tantalum nitride (space group P-62m), hydrogen hopping between interstitial positions
functional: PBEsol on rescaled r2SCAN geometries
remark: not checked against measurements
classical migration barrier in the [001] direction (no zero-point correction): 2.21 eV
diffusion barrier along [001] with r2SCAN zero-point correction: 2.18 eV

ruthenium (space group P6₃/mmc), carbon hopping between interstitial positions
functional: r2SCAN+rVV10 on rescaled r2SCAN geometries
remark: the same calculation in r2SCAN missed its lab check on diffusivities
classical migration barrier in the [001] direction (no zero-point correction): 1.48 eV
diffusion barrier along [001] with r2SCAN zero-point correction: 1.47 eV